## KZnF3(110)/LaGaO3(100) heterostructure
r2SCAN+rVV10 with HSE06 band edges results
valence band lineup (KZnF3 measured from LaGaO3): -1.63 eV
conduction band lineup (KZnF3 measured from LaGaO3): -0.754 eV

## Au3Ru deposited on Al2O3
r²SCAN results
remark: a learned potential made the glass
Φ_m of the separated electrode: 5.06 eV
unrelaxed work of separation: 0.579 J m-2

## tetragonal BaTiO3(100) on CaS(100)
r2SCAN+rVV10 results
work of separation: 1.78 J m-2
shortest film–substrate distance: 2.43 Å
interface dipole (ID): 0.351 eV

## Au(111)/Li3Sb(100) stack, coincidence cell 4
r2SCAN+rVV10 with HSE06 band edges results
remark: this method failed a lab check: a barrier's change between two metals on one substrate
n-type barrier height: 1.08 eV
p-type barrier height: -0.0470 eV

## BeZnGa4SnGeP8 in Pmn21, No. 31
r²SCAN results
B_0: 84 GPa

## B(10-11)/SrMg2As2(0001) heterostructure
r2SCAN+rVV10 with HSE06 band edges results
valence band lineup (B measured from SrMg2As2): 0.460 eV
conduction band lineup (B measured from SrMg2As2): 0.654 eV

## Sc3P in Pnma
r²SCAN results
total magnetic moment per atom: 0.00 μB per atom

## KZnF3(100) on PbS(100)
r2SCAN+rVV10 results
work of separation: 1.30 J m-2
shortest film–substrate distance: 2.36 Å
interface dipole (ID): 0.654 eV

## LaRuSiF in P4/nmm
r²SCAN results
mean atomic volume: 17.8 Å³ per atom

## TaRu(111) on monoclinic HfO2(111)
r2SCAN+rVV10 results
remark: this method failed a lab check: work of separation
work of separation: 2.46 J m-2

## Cmcm TiSi2(010) on P42/nmc HfO2(001)
r2SCAN+rVV10 results
shortest film–substrate distance: 1.96 Å
interface dipole (ID): -0.178 eV

## In0.3125Al0.4375Ga0.25N/AlN on Al0.1875Ga0.8125N(0001)
HSE06 + SOC results
conduction band lineup (AlN measured from In0.3125Al0.4375Ga0.25N): 1.76 eV
calculated energy gap of In0.3125Al0.4375Ga0.25N: 2.74 eV
calculated energy gap of AlN: 5.18 eV